Li4Cd2SiGeO8 (Pm) | DFT (LDA) | ΔH_mix relative to Li2CdGeO4 (Pmn21) and Li2CdSiO4 (Pmn21) 1.813 meV atom⁻¹